First-principles data

W3NbS8 (Imm2), -1% equibiaxial strain in (010); r²SCAN+D3(BJ); theoretical Eg 0.00 eV